First-principles data

Task: estimate the r2SCAN+rVV10 result for Be4Sb5I (I-4).
Answer: incompressibility 49 GPa